Calculations on 1,3-cyclohexadiene adsorbed on Rh(100) (chd: 1,3-cyclohexadiene) with rev-vdW-DF2 yield a minimum bond length from adsorbed-species carbon to surface rhodium of 2.13 Å, a minimum bond length from adsorbed-species hydrogen to surface rhodium of 1.89 Å, a longest C–C bond in the adsorbed species of 1.53 Å and a C–H bond distance in the adsorbate of 1.15 Å.